First-principles data

Compound	Space group	System	Theory	Remark	Result
C4MoTa2Zr	Pmmm, no. 47	-	DFT (r2SCAN)	-	E_form -0.63 eV atom⁻¹
Nb2CoIr3	R-3m	-	DFT (r2SCAN)	doubtful	E_form -0.30 eV atom⁻¹
C3Sc2Zr4	C2/m, no. 12	-	r²SCAN+rVV10	-	atomic volume 17.2 Å^3/atom
NaGaSnO4	I-4	-	DFT (r2SCAN)	-	harmonic average of the effective mass of holes over crystal directions 1.280 m0
FrGaO2	I-42d, no. 122	-	hybrid DFT (HSE06)	-	E_form -1.75 eV atom⁻¹
AgCuZr4	P4/mmm, no. 123	-	OFR2	-	density of states within about 0.2 eV of the Fermi energy 0.640 states/eV per atom
SrNi2Cu3	P6/mmm	-	WC	-	calculated band gap Eg 0.00 eV
NbPd2Pt	P4/mmm, no. 123	-	MS-B86bl	-	atomic volume 15.3 Å^3/atom
LiLuS2	I41/amd	-	DFT (PBEsol)	-	CBM effective mass 0.33 m0
AlB5N6	P3m1	-	GFN1-xTB (tight binding)	-	atomic volume 6.8 Å^3/atom
Mg2NbPd3	P4/mmm, no. 123	(100) in-plane biaxial strain of -1%	vdW-DF	-	atomic volume 16.6 Å^3/atom
Au2GeY3	P4/mmm, no. 123	-	DFT (PBEsol)	-	ρλ product along [001] 20.73 10⁻¹⁶ Ω m²
BaO6PtW	P312, no. 149	-	DFT (r2SCAN)	without LO-TO splitting	top zone-centre optical mode 762 cm^-1
CsCl-type CoSi	-	(001) in-plane biaxial strain of -2.25%	DFT (PBEsol)	-	atomic volume 10.4 Å^3/atom
IrMo2Zn	P4/mmm, no. 123	-	hybrid DFT (HSE06)	-	atomic volume 14.5 Å^3/atom
Sr2AgAl	Fm-3m	-	MACE-MPA-0 (machine-learned potential)	-	vL (polycrystal) 3.504 km/s; transverse sound velocity vt of the polycrystalline aggregate 2.084 km/s; θD from elastic constants 216.9 K